DFT results

Task: estimate the HSE result for a neutral Zn vacancy (8-fold site) in La2Au3Zn6 (space group P31m) (33-atom cell, from the pure elements) (remark: doubtful: it includes the strain energy of another functional's geometry).
Answer: formation energy E_f 0.84 eV

Q: What does HISS give for Al4 Cu1 Ni2 (space group #166)?
A: The N(E) within ~0.2 eV of EF is 0.254 states/eV per atom.